Simulation summary

GaN(0001), with NH2 on three in four of the top Ga atoms and NH3 on the rest, recoil ejection of NH3 from the surface, kick along the outward normal to the group NH3 as a whole, which has 1 N-Ga bond to the surface and whose N lies 0.55 Å below the highest atom, 1.05 nm² cell at 0 K, one trajectory after a recoil of 2.521 eV | r²SCAN molecular dynamics (remark: may be off, as the trajectory didn't conserve energy well) | greatest force pulling the NH3 back: 1.90 eV/Å | rise of the NH3 at the greatest force: 0.45 Å | angle of its flight from the normal (as the NH3 comes clear): 5 degrees | kinetic energy of its lateral motion (as the NH3 comes clear): 0.00 eV | kinetic energy of its rotation and vibration (as the NH3 comes clear): 0.03 eV | kinetic energy of the slab (as the NH3 comes clear): 0.26 eV